Simulation summary

Sc3B4C [C2/m], (11-2) surface by r2SCAN meta-GGA → E_vac − EF 3.1 eV
(10-2)-oriented NbS3-HP surface [P2_1/m] by r2SCAN+rVV10 → E_vac − EF 4.7 eV
(112)-oriented Al5 Mn3 surface [I4/mmm] by r2SCAN meta-GGA → E_vac − EF 4.2 eV
Y2CoN2 [I4/mmm], (211) surface by DFT (PBEsol) → E_vac − EF 2.5 eV
Zr3Co3GaGe2 [P-62m], (10-11) surface by r2SCAN meta-GGA → E_vac − EF 3.6 eV
(11-20)-oriented AlB2-type ZrB2 surface by r2SCAN meta-GGA → E_vac − EF 4.0 eV; vs measured: ZrB2 (P6/mmm): work function 3.74 eV (298 K)
(110)-oriented Cr4 N4 Na1 surface [I4/m] by r2SCAN meta-GGA → E_vac − EF 2.3 eV
LiGeTe2 [R-3m], (11-26) surface by r2SCAN+rVV10 → E_vac − EF 5.0 eV
(10-13)-oriented N6 Nb3 V2 surface [P6_3/mcm] by r2SCAN meta-GGA → E_vac − EF 4.0 eV
tetragonal Mo5Si3 [I4/mcm], (411) surface by r2SCAN meta-GGA → E_vac − EF 4.3 eV
(10-14)-oriented Co2 Mn3 surface [R-3m] by r2SCAN meta-GGA → E_vac − EF 4.0 eV
(311)-oriented In3 La3 Ru2 surface [C2/m] by r2SCAN meta-GGA → E_vac − EF 3.4 eV
(10-11)-oriented Be1 Co2 Ti1 surface [R-3m] by r2SCAN meta-GGA → E_vac − EF 3.9 eV
(111)-oriented As2 Ba1 Bi1 surface [C2/m] by r2SCAN meta-GGA → E_vac − EF 4.1 eV
RbCdInBi2 [P2/m], (100) surface by r2SCAN+rVV10 → E_vac − EF 2.8 eV
(111)-oriented Co2 Ge1 Zr1 surface [Fm-3m] by r2SCAN meta-GGA → E_vac − EF 4.8 eV
(11-22)-oriented C14 WFe2 surface by r2SCAN meta-GGA → E_vac − EF 4.4 eV
WB4 [Immm], (110) surface by r2SCAN meta-GGA → E_vac − EF 5.2 eV
(110)-oriented Nb1 Se8 V1 surface [P422] by r2SCAN meta-GGA → E_vac − EF 4.3 eV
TiNbAs2 [P21/m], (011) surface by r2SCAN meta-GGA → E_vac − EF 4.6 eV
VAu4 [I4/m], (231) surface by r2SCAN meta-GGA → E_vac − EF 4.8 eV
(010)-oriented Ge1 Pt1 Te1 surface [Pca2_1] by r2SCAN+rVV10 → E_vac − EF 5.1 eV
(01-13)-oriented Co2 Rh3 surface [P-3m1] by r2SCAN meta-GGA → E_vac − EF 4.8 eV
(103)-oriented Ge2 Mn1 Mo1 Sm1 surface [P4/nmm] by r2SCAN meta-GGA → E_vac − EF 3.9 eV